According to evGW0 from r²SCAN, KAlSiTeSe3 (P1, no. 1) has a minimum direct band gap (evGW0) of 3.92 eV.